* ordered ZrNiCuGa$_{0.5}$Al$_{0.5}$ [#115]: r²SCAN average QTAIM charge of Zr 1.50 e, average QTAIM charge of Ni -1.15 e, average QTAIM charge of Cu -0.79 e, average QTAIM charge of Ga -0.18 e, average QTAIM charge of Al 1.06 e
* GaAgSiO$_{4}$ [#82]: r²SCAN average QTAIM charge of Ag 0.69 e, average QTAIM charge of Ga 2.02 e, average QTAIM charge of Si 3.32 e, average QTAIM charge of O -1.51 e
* InMgAg$_{2}$Se$_{4}$ [#82]: r2SCAN+rVV10 average QTAIM charge of Ag 0.36 e, average QTAIM charge of Mg 1.64 e, average QTAIM charge of In 1.14 e, average QTAIM charge of Se -0.87 e
* CsSCN [#62]: r2SCAN+rVV10 average QTAIM charge of Cs 0.87 e, average QTAIM charge of C 0.48 e, average QTAIM charge of N -1.43 e, average QTAIM charge of S 0.09 e
* PuSc$_{2}$FeO$_{8}$ [#65]: r2SCAN+U average QTAIM charge of Fe 1.97 e, average QTAIM charge of Sc 2.12 e, average QTAIM charge of Pu 2.80 e, average QTAIM charge of O -1.13 e
* PbPd$_{2}$Gd$_{2}$ [#127]: r²SCAN average QTAIM charge of Gd 1.54 e, average QTAIM charge of Pd -1.20 e, average QTAIM charge of Pb -0.67 e
* SrSiAs$_{2}$ [#15]: r2SCAN+rVV10 average QTAIM charge of Sr 1.46 e, average QTAIM charge of Si 1.34 e, average QTAIM charge of As -1.40 e
* V$_{2}$Ba$_{3}$O$_{3}$S$_{4}$ [#173]: r²SCAN average QTAIM charge of Ba 1.56 e, average QTAIM charge of V 1.81 e, average QTAIM charge of O -1.13 e, average QTAIM charge of S -1.22 e
* V2CoPt3 [Cmmm]: r²SCAN average QTAIM charge of V 1.22 e, average QTAIM charge of Co 0.30 e, average QTAIM charge of Pt -0.91 e
* Ti4Ta2Al3N3 [C2/c]: r²SCAN average QTAIM charge of Ti 1.37 e, average QTAIM charge of Ta 0.71 e, average QTAIM charge of Al -0.45 e, average QTAIM charge of N -1.84 e
* Nb$_{3}$Ti$_{2}$B$_{6}$ [#65]: r²SCAN average QTAIM charge of Ti 1.37 e, average QTAIM charge of Nb 1.12 e, average QTAIM charge of B -1.02 e
* Bi$_{4}$Au$_{3}$PdSr$_{2}$ [#115]: r2SCAN+rVV10 average QTAIM charge of Sr 1.46 e, average QTAIM charge of Pd -0.56 e, average QTAIM charge of Au -0.86 e, average QTAIM charge of Bi 0.06 e